Relaxed structures from a DFT study of these cases:
- the reaction Zr* + F* + H2O(g) → Zr(OH)* + HF(g) at a top Zr atom (originally bonded to 6 F) on β-ZrF4(100)
- the reaction Zr(OH)* + 3 F* → Zr vacancy + ZrF3(OH)(g) at a top Zr atom (originally bonded to 6 F) on β-ZrF4(100)
- the reaction Zr* + 4 F* → Zr vacancy + ZrF4(g) at a top Zr atom (originally bonded to 6 F) on β-ZrF4(100)
- the reaction Zr* + 4 F* + H2O(g) → Zr vacancy + ZrF3(OH)(g) + HF(g) at a top Zr atom (originally bonded to 6 F) on β-ZrF4(100)
- the etch reaction ZrF4(s) + H2O(g) → ZrF3(OH)(g) + HF(g) of bulk ZrF4 (C2/c)
- a top Zr atom (originally bonded to 6 F) carrying 1 OH (the surface has 1 F fewer) on β-ZrF4(100)

They can include metastable forms and reference structures, such as a clean host or a free molecule. Learned potentials proposed many of the starting structures, and made any amorphous part.

A slab (F127HOZr32), relaxed in r2SCAN+rVV10 with the first 54 atoms held:
161
Lattice="12.5928 0 0 3.1541 12.1914 0 0 0 32.5" pbc="T T F"
F 8.293 0.229 6.013
F 3.203 1.425 6
F 3.574 6.325 6.014
F 11.076 7.521 6
F 10.513 4.226 6.604
F 6.764 6.041 6.618
F 5.794 10.322 6.604
F 14.638 12.137 6.618
F 1.495 4.386 6.896
F 9.369 10.482 6.896
F 5.878 0.895 7.079
F 13.751 6.991 7.079
F 4.005 3.724 7.285
F 11.879 9.819 7.285
Zr 4.113 1.719 7.613
Zr 2.83 5.574 7.57
Zr 11.987 7.815 7.613
Zr 10.704 11.67 7.57
F 10.845 2.102 8.087
F 6.126 8.197 8.088
F 8.74 5.354 8.188
F 4.021 11.45 8.188
F 11.486 5.972 8.32
F 6.767 12.068 8.32
F 4.787 5.819 8.4
F 12.66 11.915 8.4
Zr 11.532 0.152 8.48
Zr 10.416 4.125 8.471
Zr 6.812 6.248 8.48
Zr 5.697 10.221 8.471
F 7.436 0.999 9.049
F 2.662 2.151 9
F 2.717 7.094 9.049
F 10.536 8.247 9.001
F 0.376 1.393 9.327
F 5.309 2.244 9.284
F 8.855 3.015 9.265
F 12.305 3.808 9.312
F 6.688 4.335 9.289
F 8.249 7.488 9.327
F 13.182 8.34 9.285
F 4.135 9.111 9.265
F 7.586 9.904 9.312
F 14.561 10.431 9.289
F 2.225 4.56 9.396
F 10.1 10.656 9.396
F 10.72 0.757 10.428
Zr 7.088 2.545 10.386
Zr 1.327 2.974 10.4
F 10.132 5.055 10.414
F 6.001 6.853 10.428
Zr 2.369 8.641 10.386
Zr 9.201 9.069 10.4
F 5.413 11.15 10.414
F 6.202 0.953 11.435
F 1.831 1.192 11.448
F 14.085 7.049 11.441
F 9.705 7.288 11.447
F 8.638 1.644 11.492
F 3.09 3.338 11.499
F 8.028 4.057 11.461
F 13.39 4.643 11.539
F 3.922 7.742 11.491
F 10.963 9.435 11.5
F 3.31 10.151 11.461
F 8.672 10.74 11.536
F 12.281 2.461 11.563
F 5.622 3.472 11.559
F 7.562 8.556 11.565
F 13.496 9.575 11.552
Zr 9.382 5.393 12.343
Zr 4.663 11.485 12.345
F 12.213 0.097 12.365
Zr 10.608 1.466 12.367
F 10.289 3.489 12.385
F 7.493 6.195 12.368
Zr 5.888 7.56 12.369
F 5.572 9.583 12.39
F 5.088 5.686 12.746
F 12.963 11.784 12.748
F 11.386 5.682 12.774
F 6.67 11.78 12.776
F 2.689 5.174 13.127
F 12.482 7.882 13.147
F 10.562 11.27 13.132
F 4.606 1.788 13.167
Zr 4.299 3.817 13.177
Zr 13.401 5.986 13.157
Zr 12.179 9.912 13.173
Zr 8.685 12.085 13.153
F 6.915 1.274 13.94
F 1.509 0.655 13.965
F 9.307 1.799 13.984
F 13.088 4.044 14.039
F 8.621 4.346 14.022
F 9.383 6.764 13.964
F 2.188 7.348 13.971
F 4.581 7.883 13.984
F 8.368 10.13 14.023
F 3.898 10.428 14.023
F 11.809 1.861 14.077
F 2.667 2.843 14.063
F 6.222 3.666 14.068
F 7.085 7.957 14.086
F 10.556 8.938 14.07
F 14.095 9.744 14.068
F 4.893 0.168 15.099
Zr 0.972 2.302 15.142
Zr 7.816 2.732 15.112
F 4.162 4.627 15.109
F 12.723 6.28 15.091
Zr 8.849 8.414 15.137
Zr 3.1 8.817 15.127
F 12.044 10.729 15.099
F 9.57 3.205 16.132
F 4.87 9.279 16.127
F 0.226 0.67 16.236
F 8.207 0.964 16.193
F 2.619 1.464 16.229
F 6.041 2.202 16.179
F 8.104 6.762 16.234
F 3.501 7.043 16.217
F 13.918 8.289 16.192
F 9.757 10.017 16.247
F 1.872 3.888 16.268
F 10.469 7.578 16.251
F 12.148 3.046 16.463
F 7.343 4.225 16.514
F 7.448 9.138 16.481
F 15.239 10.307 16.516
Zr 4.501 1.114 17.043
Zr 12.36 7.213 17.036
Zr 11.237 11.247 17.034
Zr 3.333 5.131 17.051
F 11.439 5.364 17.142
F 6.74 11.453 17.135
F 13.278 11.858 17.111
F 5.385 5.709 17.213
F 4.109 3.205 17.342
F 11.986 9.312 17.329
F 14.073 6.053 17.422
F 9.386 12.165 17.449
Zr 7.3 5.735 17.903
Zr 15.163 11.819 17.925
Zr 10.713 3.512 17.953
Zr 5.989 9.625 17.953
F 9.207 5.115 18.233
F 4.503 11.22 18.234
F 6.949 7.65 18.442
F 11.679 1.568 18.451
F 9.23 2.513 18.629
F 4.511 8.623 18.637
F 4.302 1.125 18.909
F 3.441 5.204 18.922
F 12.189 7.245 18.908
F 11.405 11.318 18.909
F 11.594 4.082 19.519
F 6.792 4.94 19.526
F 6.89 10.147 19.523
O 14.521 10.977 19.472
H 14.01 10.613 20.197

A slab (F127HOZr32), relaxed in r2SCAN+rVV10 with the first 54 atoms held:
161
Lattice="12.5928 0 0 3.1541 12.1914 0 0 0 32.5" pbc="T T F"
F 8.293 0.229 6.013
F 3.203 1.425 6
F 3.574 6.325 6.014
F 11.076 7.521 6
F 10.513 4.226 6.604
F 6.764 6.041 6.618
F 5.794 10.322 6.604
F 14.638 12.137 6.618
F 1.495 4.386 6.896
F 9.369 10.482 6.896
F 5.878 0.895 7.079
F 13.751 6.991 7.079
F 4.005 3.724 7.285
F 11.879 9.819 7.285
Zr 4.113 1.719 7.613
Zr 2.83 5.574 7.57
Zr 11.987 7.815 7.613
Zr 10.704 11.67 7.57
F 10.845 2.102 8.087
F 6.126 8.197 8.088
F 8.74 5.354 8.188
F 4.021 11.45 8.188
F 11.486 5.972 8.32
F 6.767 12.068 8.32
F 4.787 5.819 8.4
F 12.66 11.915 8.4
Zr 11.532 0.152 8.48
Zr 10.416 4.125 8.471
Zr 6.812 6.248 8.48
Zr 5.697 10.221 8.471
F 7.436 0.999 9.049
F 2.662 2.151 9
F 2.717 7.094 9.049
F 10.536 8.247 9.001
F 0.376 1.393 9.327
F 5.309 2.244 9.284
F 8.855 3.015 9.265
F 12.305 3.808 9.312
F 6.688 4.335 9.289
F 8.249 7.488 9.327
F 13.182 8.34 9.285
F 4.135 9.111 9.265
F 7.586 9.904 9.312
F 14.561 10.431 9.289
F 2.225 4.56 9.396
F 10.1 10.656 9.396
F 10.72 0.757 10.428
Zr 7.088 2.545 10.386
Zr 1.327 2.974 10.4
F 10.132 5.055 10.414
F 6.001 6.853 10.428
Zr 2.369 8.641 10.386
Zr 9.201 9.069 10.4
F 5.413 11.15 10.414
F 6.21 0.953 11.44
F 14.082 7.048 11.437
F 9.703 7.287 11.447
F 1.831 1.193 11.451
F 8.64 1.645 11.492
F 3.09 3.339 11.501
F 8.029 4.056 11.46
F 13.391 4.644 11.538
F 3.92 7.741 11.491
F 10.96 9.433 11.504
F 3.31 10.151 11.46
F 8.669 10.741 11.536
F 12.28 2.461 11.564
F 5.623 3.476 11.555
F 7.561 8.557 11.563
F 13.496 9.573 11.556
Zr 9.381 5.39 12.344
Zr 4.662 11.486 12.344
F 12.212 0.097 12.364
Zr 10.607 1.465 12.366
F 10.29 3.487 12.389
F 7.493 6.194 12.367
Zr 5.888 7.561 12.367
F 5.571 9.584 12.387
F 5.089 5.686 12.746
F 12.962 11.784 12.748
F 11.388 5.682 12.772
F 6.667 11.779 12.777
F 2.687 5.173 13.133
F 10.562 11.266 13.13
F 4.608 1.788 13.154
Zr 4.303 3.818 13.176
Zr 13.402 5.99 13.154
F 12.48 7.883 13.15
Zr 12.178 9.914 13.179
Zr 8.683 12.082 13.154
F 1.502 0.658 13.971
F 6.912 1.255 13.964
F 9.303 1.793 13.986
F 13.084 4.038 14.028
F 8.615 4.337 14.022
F 9.385 6.758 13.962
F 2.191 7.358 13.958
F 4.585 7.885 13.981
F 8.373 10.133 14.03
F 3.898 10.431 14.02
F 11.805 1.857 14.079
F 2.675 2.841 14.066
F 6.222 3.65 14.068
F 7.088 7.96 14.079
F 10.559 8.936 14.08
F 14.093 9.75 14.07
F 4.862 0.178 15.09
Zr 0.972 2.315 15.133
Zr 7.818 2.722 15.123
F 4.168 4.629 15.106
F 12.738 6.275 15.092
Zr 8.849 8.403 15.139
Zr 3.1 8.819 15.123
F 12.043 10.737 15.108
F 9.574 3.205 16.129
F 4.866 9.283 16.124
F 8.231 0.953 16.218
F 2.592 1.47 16.239
F 6.048 2.191 16.19
F 8.089 6.758 16.219
F 3.502 7.045 16.207
F 13.92 8.293 16.191
F 0.209 0.681 16.251
F 1.865 3.905 16.255
F 10.47 7.554 16.251
F 9.747 9.997 16.258
F 12.142 3.029 16.458
F 7.341 4.222 16.51
F 7.442 9.132 16.474
F 15.234 10.314 16.509
Zr 4.484 1.114 17.038
Zr 3.337 5.136 17.048
Zr 12.365 7.215 17.044
Zr 11.21 11.234 17.05
F 6.722 11.451 17.122
F 11.478 5.349 17.156
F 5.384 5.715 17.207
F 13.267 11.789 17.227
F 4.103 3.202 17.323
F 11.976 9.303 17.328
F 14.086 6.065 17.431
F 9.357 12.155 17.428
Zr 10.716 3.514 17.95
Zr 7.302 5.732 17.904
Zr 15.188 11.843 17.912
Zr 5.995 9.614 17.951
F 9.211 5.146 18.206
F 4.502 11.2 18.234
F 6.959 7.646 18.445
O 11.732 1.597 18.589
F 9.201 2.545 18.618
F 4.516 8.607 18.626
F 4.278 1.122 18.901
F 3.447 5.184 18.918
F 12.188 7.24 18.91
F 11.322 11.297 18.921
H 11.555 1.586 19.542
F 6.788 4.907 19.51
F 6.906 10.152 19.508
F 11.464 4.099 19.587
F 14.707 11.158 19.601

A slab (F127HOZr32), relaxed in r2SCAN+rVV10 with the first 54 atoms held:
161
Lattice="12.5928 0 0 3.1541 12.1914 0 0 0 32.5" pbc="T T F"
F 8.293 0.229 6.013
F 3.203 1.425 6
F 3.574 6.325 6.014
F 11.076 7.521 6
F 10.513 4.226 6.604
F 6.764 6.041 6.618
F 5.794 10.322 6.604
F 14.638 12.137 6.618
F 1.495 4.386 6.896
F 9.369 10.482 6.896
F 5.878 0.895 7.079
F 13.751 6.991 7.079
F 4.005 3.724 7.285
F 11.879 9.819 7.285
Zr 4.113 1.719 7.613
Zr 2.83 5.574 7.57
Zr 11.987 7.815 7.613
Zr 10.704 11.67 7.57
F 10.845 2.102 8.087
F 6.126 8.197 8.088
F 8.74 5.354 8.188
F 4.021 11.45 8.188
F 11.486 5.972 8.32
F 6.767 12.068 8.32
F 4.787 5.819 8.4
F 12.66 11.915 8.4
Zr 11.532 0.152 8.48
Zr 10.416 4.125 8.471
Zr 6.812 6.248 8.48
Zr 5.697 10.221 8.471
F 7.436 0.999 9.049
F 2.662 2.151 9
F 2.717 7.094 9.049
F 10.536 8.247 9.001
F 0.376 1.393 9.327
F 5.309 2.244 9.284
F 8.855 3.015 9.265
F 12.305 3.808 9.312
F 6.688 4.335 9.289
F 8.249 7.488 9.327
F 13.182 8.34 9.285
F 4.135 9.111 9.265
F 7.586 9.904 9.312
F 14.561 10.431 9.289
F 2.225 4.56 9.396
F 10.1 10.656 9.396
F 10.72 0.757 10.428
Zr 7.088 2.545 10.386
Zr 1.327 2.974 10.4
F 10.132 5.055 10.414
F 6.001 6.853 10.428
Zr 2.369 8.641 10.386
Zr 9.201 9.069 10.4
F 5.413 11.15 10.414
F 1.829 1.189 11.446
F 9.708 7.292 11.45
F 6.207 0.958 11.451
F 8.639 1.644 11.491
F 3.101 3.337 11.478
F 8.025 4.058 11.468
F 14.092 7.061 11.47
F 3.923 7.742 11.49
F 10.983 9.441 11.463
F 13.495 9.584 11.536
F 3.305 10.152 11.471
F 12.281 2.454 11.555
F 5.625 3.479 11.552
F 13.394 4.634 11.56
F 7.559 8.553 11.554
F 8.683 10.733 11.553
Zr 9.384 5.393 12.339
Zr 4.666 11.483 12.346
F 12.214 0.097 12.392
Zr 10.61 1.468 12.369
F 10.292 3.489 12.365
F 7.493 6.197 12.384
Zr 5.884 7.563 12.37
F 5.571 9.584 12.375
F 5.093 5.689 12.754
F 11.39 5.686 12.766
F 6.677 11.783 12.764
F 12.969 11.784 12.761
F 2.693 5.185 13.108
Zr 12.174 9.906 13.14
F 10.571 11.285 13.119
F 4.61 1.793 13.17
Zr 4.297 3.819 13.161
Zr 13.396 5.982 13.187
F 12.491 7.887 13.162
Zr 8.685 12.089 13.17
F 1.527 0.65 13.956
F 6.897 1.261 14
F 9.302 1.807 13.978
F 2.637 2.837 13.999
F 8.669 4.33 14.039
F 9.382 6.74 13.963
F 4.56 7.89 13.988
F 10.498 8.923 13.955
F 14.127 9.733 14.038
F 11.817 1.924 14.06
F 6.238 3.658 14.063
F 13.085 4.075 14.091
F 2.162 7.311 14.063
F 7.082 8.02 14.056
F 8.356 10.178 14.057
F 3.957 10.419 14.06
F 4.844 0.21 15.124
Zr 0.996 2.29 15.139
Zr 7.827 2.751 15.125
F 4.148 4.582 15.085
F 12.658 6.302 15.117
Zr 8.862 8.407 15.116
Zr 3.089 8.834 15.147
F 12.027 10.629 15.072
F 12.731 0.653 16.104
F 7.991 6.816 16.139
F 8.23 0.936 16.172
F 2.633 1.454 16.206
F 9.594 3.077 16.214
F 1.917 3.871 16.24
F 10.488 7.587 16.205
F 13.869 8.366 16.243
F 4.895 9.137 16.227
F 9.808 9.997 16.188
F 6.089 2.248 16.261
F 3.474 7.066 16.272
F 7.463 4.294 16.468
F 7.53 9.224 16.516
F 2.771 10.332 16.505
F 12.236 3.025 16.578
Zr 3.365 5.13 17.049
Zr 11.281 11.23 17.001
F 13.321 11.619 16.956
Zr 4.523 1.152 17.056
F 5.39 5.569 17.126
Zr 12.347 7.23 17.068
F 11.301 5.383 17.189
F 6.626 11.501 17.208
F 4.087 3.179 17.4
F 14.034 6.028 17.357
F 9.364 12.106 17.377
F 11.901 9.311 17.503
Zr 6.078 9.664 17.901
Zr 15.2 11.928 17.94
Zr 10.787 3.509 17.95
Zr 7.356 5.801 17.953
F 6.191 7.656 18.234
O 10.698 1.476 18.392
F 4.358 10.561 18.438
F 9.027 4.355 18.459
F 0.732 0.985 18.621
F 8.698 6.966 18.65
H 9.866 1.064 18.684
F 11.551 11.84 18.793
F 4.424 1.077 18.925
F 3.423 5.3 18.914
F 12.24 7.161 18.935
F 14.441 11.009 19.406
F 11.79 3.916 19.484
F 6.611 5.034 19.502
F 7.012 9.937 19.508

A slab (F127HOZr32), relaxed in r2SCAN+rVV10 with the first 54 atoms held:
161
Lattice="12.5928 0 0 3.1541 12.1914 0 0 0 32.5" pbc="T T F"
F 8.293 0.229 6.013
F 3.203 1.425 6
F 3.574 6.325 6.014
F 11.076 7.521 6
F 10.513 4.226 6.604
F 6.764 6.041 6.618
F 5.794 10.322 6.604
F 14.638 12.137 6.618
F 1.495 4.386 6.896
F 9.369 10.482 6.896
F 5.878 0.895 7.079
F 13.751 6.991 7.079
F 4.005 3.724 7.285
F 11.879 9.819 7.285
Zr 4.113 1.719 7.613
Zr 2.83 5.574 7.57
Zr 11.987 7.815 7.613
Zr 10.704 11.67 7.57
F 10.845 2.102 8.087
F 6.126 8.197 8.088
F 8.74 5.354 8.188
F 4.021 11.45 8.188
F 11.486 5.972 8.32
F 6.767 12.068 8.32
F 4.787 5.819 8.4
F 12.66 11.915 8.4
Zr 11.532 0.152 8.48
Zr 10.416 4.125 8.471
Zr 6.812 6.248 8.48
Zr 5.697 10.221 8.471
F 7.436 0.999 9.049
F 2.662 2.151 9
F 2.717 7.094 9.049
F 10.536 8.247 9.001
F 0.376 1.393 9.327
F 5.309 2.244 9.284
F 8.855 3.015 9.265
F 12.305 3.808 9.312
F 6.688 4.335 9.289
F 8.249 7.488 9.327
F 13.182 8.34 9.285
F 4.135 9.111 9.265
F 7.586 9.904 9.312
F 14.561 10.431 9.289
F 2.225 4.56 9.396
F 10.1 10.656 9.396
F 10.72 0.757 10.428
Zr 7.088 2.545 10.386
Zr 1.327 2.974 10.4
F 10.132 5.055 10.414
F 6.001 6.853 10.428
Zr 2.369 8.641 10.386
Zr 9.201 9.069 10.4
F 5.413 11.15 10.414
F 6.197 0.95 11.428
F 1.833 1.193 11.448
F 14.085 7.046 11.44
F 9.703 7.287 11.446
F 8.634 1.641 11.491
F 3.097 3.347 11.486
F 8.028 4.057 11.461
F 13.395 4.638 11.549
F 3.923 7.741 11.489
F 10.958 9.435 11.509
F 3.312 10.151 11.458
F 8.666 10.741 11.532
F 12.279 2.46 11.562
F 5.624 3.469 11.558
F 7.561 8.556 11.565
F 13.503 9.573 11.566
Zr 9.382 5.394 12.346
Zr 4.66 11.483 12.344
F 12.209 0.096 12.36
Zr 10.603 1.465 12.363
F 10.286 3.488 12.385
F 7.492 6.194 12.371
Zr 5.889 7.559 12.37
F 5.571 9.582 12.395
F 5.088 5.682 12.746
F 12.964 11.783 12.748
F 11.387 5.684 12.77
F 6.669 11.779 12.78
F 2.689 5.185 13.137
F 12.477 7.886 13.141
F 10.562 11.27 13.127
Zr 8.688 12.083 13.14
F 4.6 1.788 13.167
Zr 4.294 3.815 13.171
Zr 13.398 5.993 13.159
Zr 12.18 9.916 13.188
F 6.916 1.274 13.93
F 1.493 0.648 13.957
F 9.304 1.792 13.985
F 2.629 2.847 14.013
F 8.62 4.343 14.024
F 9.386 6.769 13.965
F 2.182 7.361 13.972
F 4.575 7.869 13.977
F 8.371 10.133 14.029
F 3.891 10.419 14.023
F 11.801 1.869 14.069
F 6.222 3.667 14.061
F 13.069 4.066 14.059
F 7.086 7.957 14.089
F 10.563 8.945 14.092
F 14.092 9.746 14.102
F 4.905 0.184 15.086
Zr 0.959 2.304 15.126
Zr 7.811 2.727 15.111
F 4.152 4.577 15.117
F 12.723 6.311 15.094
Zr 3.111 8.807 15.135
F 12.043 10.745 15.106
Zr 8.849 8.415 15.151
F 9.569 3.19 16.128
F 4.907 9.251 16.092
F 0.22 0.676 16.224
F 8.195 0.955 16.21
F 2.63 1.452 16.153
F 6.031 2.202 16.169
F 8.114 6.739 16.234
F 3.508 7.014 16.206
F 13.947 8.302 16.231
F 1.876 3.857 16.276
F 10.467 7.594 16.27
F 9.748 10.056 16.258
F 12.143 3.041 16.468
F 7.349 4.214 16.516
F 7.471 9.094 16.508
F 2.729 10.304 16.568
Zr 4.48 1.085 17.002
Zr 12.366 7.221 17.049
F 6.752 11.397 16.973
Zr 3.331 5.107 17.057
F 11.435 5.371 17.132
Zr 11.235 11.25 17.065
F 5.378 5.666 17.203
F 13.285 11.806 17.185
F 11.984 9.314 17.335
F 4.113 3.164 17.368
F 14.074 6.037 17.413
F 6.185 0.017 17.516
Zr 10.711 3.522 17.948
Zr 7.292 5.729 17.902
Zr 5.965 9.652 17.939
Zr 15.226 11.819 17.949
F 9.207 5.112 18.236
F 6.853 7.618 18.44
O 4.621 11.39 18.394
F 11.696 1.543 18.461
F 9.244 2.506 18.629
F 4.43 8.719 18.596
H 5.23 12.091 18.686
F 3.814 0.989 18.791
F 3.439 5.18 18.926
F 12.182 7.224 18.914
F 11.337 11.318 18.933
F 7.009 10.148 19.434
F 11.628 4.051 19.505
F 6.792 4.894 19.508
F 14.588 10.939 19.479
